Simulation summary

Calculations on BaMg3Ge8O20 (space group Pm) with r²SCAN (remark: doubtful: two programs disagree under PBEsol) yield a hole eff. mass (directional harmonic avg.) of 2.613 m_0.
With PET-OMat-S (machine-learned potential), we obtain for tetragonal TaMn4Al3 (space group P4/mmm) (remark: doubtful: the cell is unstable against strain in DFT) an elastic tensor component C44 of 98.55 GPa, a ν_VRH of 0.296, a longitudinal sound velocity vl (polycrystalline) of 5.720 km s⁻¹, a shear sound speed (polycrystalline) of 3.077 km s⁻¹ and a Debye temperature from elastic constants of 432.6 K.
Calculations on monoclinic Cr2NbVO8 (space group P2/m) (in the Ti2NbVO8 lattice) with AM05 yield a total magnetic moment per atom of 0.50 μ_B/atom.
With HSEsol+SOC, we obtain for hexagonal TaNbPd6 (space group P-6m2) a theoretical energy gap of 0.00 eV.
Calculations on α-SnSe (strained +6.75% in shear between [100] and [001]) with SG4 yield an average electron effective mass of 0.19 m_0.
Calculations on La3FeO6 (space group Cmc21) (spins alternating (001) planes) with LAK yield a total magnetic moment per atom of 0.00 μ_B/atom.
With BEEF-vdW, we obtain for trigonal H2Mg2O3 (space group P-3m1) a B0 of 45 GPa.
With SCAN, we obtain for trigonal SnGeTe3 (space group P-31m) (remark: doubtful: it includes the strain energy of another functional's geometry) an E_f of -0.11 eV per atom.